Simulation summary

Within optPBE-vdW, ZnHf2In3 in P2/m is found to have a density of states N(E) averaged over approximately EF ± 0.4 eV of 0.417 states/eV per atom.
Within r2SCAN meta-GGA, Ir6Zn3Zr2Al in Immm is found to have a density of states N(E) averaged over approximately EF ± 0.4 eV of 0.214 states/eV per atom, a highest zone-center phonon frequency of the computed cell of 351.5 1/cm and an energy of mixing ΔE_mix (reference states: Ir2ZnAl and Ir2ZnZr, both in space group Fm-3m) of -8.581 meV per atom.
Within DFT (PBEsol), Sr3CaPt6Cu2 in R3m is found to have a density of states N(E) averaged over approximately EF ± 0.4 eV of 0.469 states/eV per atom, a polycrystalline shear modulus in the Voigt-Reuss-Hill approximation of 51.15 GPa, a Young's modulus E in the Hill approximation of 134.5 GPa, a highest zone-center phonon frequency of the computed cell of 220.8 1/cm, an energy of mixing ΔE_mix (reference states: Ca2Pt3Cu and Sr2Pt3Cu, both in space group R-3m) of 3.998 meV per atom and an isotropic Poisson ratio (VRH) of 0.315.
Within HSE06 hybrid DFT, BaCdAu2Ag in F222 is found to have a density of states N(E) averaged over approximately EF ± 0.4 eV of 0.361 states/eV per atom.
V4Ni in Fmmm was studied in r2SCAN+rVV10, where its density of states N(E) averaged over approximately EF ± 0.4 eV equals 1.233 states/eV per atom.
Sn2SiC in Cm was studied in optB86b-vdW, where its density of states N(E) averaged over approximately EF ± 0.4 eV equals 0.157 states/eV per atom.
Within r2SCAN meta-GGA, Nb3Si2 in P4/mbm is found to have a density of states N(E) averaged over approximately EF ± 0.4 eV of 0.538 states/eV per atom.
Ca2PdPt3 in R-3m was studied in optB88-vdW, where its density of states N(E) averaged over approximately EF ± 0.4 eV equals 0.570 states/eV per atom.
Within DFT (PBEsol), HfVB4 in Pmmm (1 + 1 superlattice) is found to have a density of states N(E) averaged over approximately EF ± 0.4 eV of 0.371 states/eV per atom, a polycrystalline shear modulus in the Voigt-Reuss-Hill approximation of 235.0 GPa, a Young's modulus E in the Hill approximation of 547.1 GPa, a direction-averaged ωp of 4.990 eV, a bulk resistivity × MFP, directional mean of 9.922 10⁻¹⁶ Ω m² and an isotropic Poisson ratio (VRH) of 0.164.
LaAgAuSi2 in F222 was studied in HSE06 hybrid DFT, where its density of states N(E) averaged over approximately EF ± 0.4 eV equals 0.203 states/eV per atom, its highest zone-center phonon frequency of the computed cell equals 426.7 1/cm and its energy of mixing ΔE_mix (reference states: LaAg2Si2 and LaAu2Si2, both in space group I4/mmm) equals -13.19 meV per atom.
Within vdW-DF3-opt2, Hf2ZrC in C2/m is found to have a density of states N(E) averaged over approximately EF ± 0.4 eV of 0.846 states/eV per atom and an energy of mixing ΔE_mix (reference states: Zr3C and Hf3C, both in space group Immm) of 8.087 meV per atom.
TaGe2 in I4/mcm was studied in HSE06 hybrid DFT, where its density of states N(E) averaged over approximately EF ± 0.4 eV equals 0.450 states/eV per atom.
LaCuAuGe2 in F222 was studied in HSE06 hybrid DFT, where its density of states N(E) averaged over approximately EF ± 0.4 eV equals 0.215 states/eV per atom.
MnAu2 in I4/mmm was studied in LDA (VWN), where its density of states N(E) averaged over approximately EF ± 0.4 eV equals 0.365 states/eV per atom, its near-EF spin polarization equals -11.09 % and its maximum spin magnetic moment on a single atom equals 3.837 μ_B. Experiment gives it an ordered moment of 3 μB (CaC2 type, for Mn).
Ag2Au3Sn in P1 was studied in r2SCAN meta-GGA, where its density of states N(E) averaged over approximately EF ± 0.4 eV equals 0.257 states/eV per atom, its highest zone-center phonon frequency of the computed cell equals 143.5 1/cm and its energy of mixing ΔE_mix (reference states: Au5Sn and Ag5Sn, both in space group R32) equals -46.96 meV per atom.
InGa5NPBi4 in Pmm2 was studied in SG4, where its density of states N(E) averaged over approximately EF ± 0.4 eV equals 0.154 states/eV per atom.